Task: estimate the ωB97M-V/C-PCM//B3LYP-D4 with no outer waters result for the reaction [Ti(H2O)6]³⁺ + H3SiO4⁻ ⇌ [Ti(H3SiO4)(H2O)5]²⁺ + H2O in aqueous solution (ligand, in any protonation state: silicate) (remark: the same calculation in ωB97M-V/SMD missed its lab check).
Answer: log10 of the complex formation constant at 25 °C 32.8

Task: estimate the ωB97M-V/SMD//B3LYP-D4 with no outer waters result for the reaction [Rh(H2O)6]³⁺ + NO3⁻ ⇌ [Rh(NO3)(H2O)5]²⁺ + H2O in aqueous solution (ligand, in any protonation state: nitrate) (remark: this method missed its lab check; the method's mean absolute error on like measurements is 9.3 log units).
Answer: log10 of the complex formation constant at 25 °C 6.4 and standard-state reaction Gibbs free energy (25 °C) -36.6 kJ/mol

Q: What does r²SCAN-D4/SMD//B3LYP-D4 with no outer waters give for the aqueous complexation of the [Fe(C2H4NO2)2(H2O)2]⁺ cation by the C2H4NO2⁻ anion to produce [Fe(C2H4NO2)3] + 2 H2O (ligand, in any protonation state: glycinate) (remark: the same calculation in ωB97M-V/SMD missed its lab check; the method's mean absolute error on like measurements is 10.1 log units)?
A: The log10 of the complex formation constant at 25 °C is 16.0.

Q: What does PBE0-D3(BJ)/SMD//B3LYP-D4 with 12 explicit outer waters give for the aqueous equilibrium [Ag(SO4)(H2O)3]⁻ + SO4²⁻ ⇌ [Ag(SO4)2(H2O)]³⁻ + 2 H2O (ligand, in any protonation state: sulfate) (remark: the same calculation in ωB97M-V/SMD missed its lab check; the method's mean absolute error on like measurements is 3.3 log units)?
A: The log10 of the complex formation constant at 25 °C is -0.9.

Q: What does DLPNO-CCSD(T)/CBS//B3LYP-D4 plus ωB97M-V/SMD solvation with no outer waters give for the reaction [Rh(H2O)6]³⁺ + C3H3N2⁻ ⇌ [Rh(C3H4N2)(OH)(H2O)4]²⁺ + H2O in aqueous solution (ligand, in any protonation state: pyrazole) (remark: the same calculation in ωB97M-V/SMD missed its lab check; the method's mean absolute error on like measurements is 9.5 log units)?
A: The log10 of the complex formation constant at 25 °C is 36.3.

Task: estimate the PBE0-D3(BJ)/SMD//B3LYP-D4 with 12 explicit outer waters result for [Ce(H2O)8]^3+ + CO3^2- = [Ce(CO3)(H2O)7]^+ + H2O (aqueous) (ligand, in any protonation state: carbonate) (remark: the same calculation in ωB97M-V/SMD missed its lab check; the method's mean absolute error on like measurements is 3.3 log units).
Answer: log10 of the complex formation constant at 25 °C 10.0

Task: estimate the PBE0-D3(BJ)/SMD//B3LYP-D4 with no outer waters result for [Bi(NH3)2(H2O)6]³⁺ + NH3 ⇌ [Bi(NH3)3(H2O)5]³⁺ + H2O in water (remark: the same calculation in ωB97M-V/SMD missed its lab check; the method's mean absolute error on like measurements is 10.0 log units).
Answer: log10 of the complex formation constant at 25 °C 4.9

Q: What does PBE0-D3(BJ)/SMD//B3LYP-D4 with 12 explicit outer waters give for the aqueous equilibrium [Zn(H2O)6]²⁺ + C6H18N4 ⇌ [Zn(C6H18N4)(H2O)2]²⁺ + 4 H2O (ligand, in any protonation state: triethylenetetramine) (remark: the same calculation in ωB97M-V/SMD missed its lab check; the method's mean absolute error on like measurements is 3.3 log units)?
A: The log10 of the complex formation constant at 25 °C is 18.4.